DFT results

DFT-PBEsol gives BaCrO4 in Cmcm a minimum optical phonon frequency ω_min at the Γ point (imaginary modes negative) of 21.71 1/cm.
DFT-PBEsol gives Sr4SnP in P4/mmm a minimum optical phonon frequency ω_min at the Γ point (imaginary modes negative) of 51.16 1/cm.
SevenNet-0 (machine-learned potential) predicts that PdTa in P4/mmm has a minimum optical phonon frequency ω_min at the Γ point (imaginary modes negative) of 89.32 1/cm.
DFT-PBEsol predicts that Ru₃Ti₂Y in P4/mmm has a minimum optical phonon frequency ω_min at the Γ point (imaginary modes negative) of 88.74 1/cm.